Simulation summary

## La3Pt2Ga4 (C2/m)
DFT (r2SCAN) results
mean Bader charge (La): 1.52 e
mean Bader charge (Pt): -1.51 e
mean Bader charge (Ga): -0.39 e